Calculated properties

derived from r2SCAN, and from the RPA on the lowest face (on RPBE's orbitals, with r2SCAN's relaxation) predicts that tetragonal ErCo2Si2 (I4/mmm, No. 139) has a ratio of shear modulus times atomic spacing to surface energy by the RPA of 13.2.
derived from r2SCAN, and from the RPA on the lowest face (on RPBE's orbitals, with r2SCAN's relaxation) predicts that tetragonal ScAu2 (I4/mmm, No. 139) has a ratio of shear modulus times atomic spacing to surface energy by the RPA of 9.3.